{"formula": "Ru(C2H5)Cp(CO)2* → Ru(C2H4)Cp(CO)2* + H* on Ru(0001) precovered with 7.5 CO per nm²", "case": "supercell area of 1.59 nm²", "xc": "RPBE//rev-vdW-DF2", "energy of the transition state relative to the gas-phase reactant [eV]": 2.86, "energy of the transition state less that on the clean surface, both relative to the gas [eV]": 2.22}
{"formula": "reaction Rh(acac)(cod)* → Rh(cyclo[CH2CH2CHCHCH2CHCHCH])(acac)* + H* on Rh(211) precovered with 1.1 acac per nm²", "case": "1.78 nm² cell, acac: acetylacetonate, cod: 1,5-cyclooctadiene", "xc": "RPBE//rev-vdW-DF2", "energy of the transition state relative to the gas-phase reactant [eV]": 0.97}